First-principles data

According to DFT-r2SCAN, Mn2FeSnN (space group P4/mmm, No. 123) has an Im ε_inter at ħω = 0.5 eV of 38, an Im ε_inter at ħω = 0.75 eV of 31, an Im ε_inter at ħω = 1 eV of 31, an Im ε_inter at ħω = 1.25 eV of 29, an Im ε_inter at ħω = 1.5 eV of 25 and an Im ε_inter at ħω = 2 eV of 18.
At the r²SCAN+rVV10 level, cerium monotelluride (space group Pm-3m, No. 221) shows an Im ε_inter at ħω = 3 eV of 6.4 and an Im ε_inter at ħω = 5 eV of 13.
According to DFT-r2SCAN, BaPdIn (space group C2/m) has an Im ε_inter at ħω = 3 eV of 6.3 and an Im ε_inter at ħω = 5 eV of 3.6.
At the DFT-r2SCAN level, Au3Ge2 (space group Cmcm) shows an Im ε_inter at ħω = 3 eV of 9.9 and an Im ε_inter at ħω = 5 eV of 5.3.
At the DFT-r2SCAN level, AgIn3 (space group Pm-3m) shows an Im ε_inter at ħω = 0.5 eV of 89, an Im ε_inter at ħω = 0.75 eV of 31, an Im ε_inter at ħω = 1 eV of 28, an Im ε_inter at ħω = 1.25 eV of 58, an Im ε_inter at ħω = 1.5 eV of 46 and an Im ε_inter at ħω = 2 eV of 19.
According to r²SCAN+rVV10, mitrofanovite Pt3Te4 (space group R-3m) has an Im ε_inter at ħω = 0.5 eV of 32, an Im ε_inter at ħω = 0.75 eV of 48, an Im ε_inter at ħω = 1 eV of 41, an Im ε_inter at ħω = 1.25 eV of 49, an Im ε_inter at ħω = 1.5 eV of 35 and an Im ε_inter at ħω = 2 eV of 27.
At the DFT-r2SCAN level, Ca2TiPt7P3 (space group I-4m2, No. 119) shows an Im ε_inter at ħω = 3 eV of 15 and an Im ε_inter at ħω = 5 eV of 6.9.
According to DFT-r2SCAN, YRhAl (space group Pnma) has an Im ε_inter at ħω = 0.5 eV of 90, an Im ε_inter at ħω = 0.75 eV of 60, an Im ε_inter at ħω = 1 eV of 37, an Im ε_inter at ħω = 1.25 eV of 31, an Im ε_inter at ħω = 1.5 eV of 25 and an Im ε_inter at ħω = 2 eV of 17.